Calculated properties

At the PBEsol0 level, MgZnSeTe [R3m, No. 160] shows a theoretical band gap Eg of 2.1 eV.

According to PBE0@PBE, InAlSb2 [P-4m2] (at 2 GPa) has a theoretical band gap Eg of 1.9 eV.

At the mTASK level, InGeO3 [P-31m, No. 162] shows a theoretical band gap Eg of 2.7 eV.

According to vdW-DF3-opt2, Zn2SnPbAs2Sb2 [C2] has a theoretical band gap Eg of 0.0 eV.

According to HSE12s, C2H6Zn [P21/c, No. 14] (under 2 GPa pressure) has a theoretical band gap Eg of 5.4 eV.

According to HSE, YRhH6 [R-3m] has a theoretical band gap Eg of 1.9 eV.

According to r²SCAN, TaTi2S2Se4 [Cm, No. 8] (with the lattice vectors of TaSn2S2Se4) has a theoretical band gap Eg of 0.0 eV.

According to HSE, MoAl5 [P321] has a theoretical band gap Eg of 0.0 eV.